Formula & Case & Theory & Remark & log10 of the net rate per site in s⁻¹ at 150 °C, for this reaction in the absence of competing ones & log10 of the net rate per site in s⁻¹ at 250 °C, for this reaction in the absence of competing ones & log10 of the net rate per site in s⁻¹ at 350 °C, for this reaction in the absence of competing ones \\
\hline
non-crystalline SiO$_2$ with 4.1 surface OH groups per square nanometer & reaction Mo(cht)(CO)3 → Mo(cht)(CO)2* + CO (Mo(cht)(CO)3 = tricarbonyl(cycloheptatriene)molybdenum) at a full inhibitor layer of trimethoxy(propyl)silane (bound by Si(nPr)(OMe)3 + H* → SiC5H13O2* + CH4O; 2.8 per nm²), less one molecule per cell,, 1.45 nm² cell, gas at 10 Pa & transition-state theory on r²SCAN+rVV10 & not checked against measurements; from a constrained structure, not a true saddle; one patch of a glass that a learned potential made; the slab has a lower form; with estimated vibrations & -8.3 & -6.9 & -6.0 \\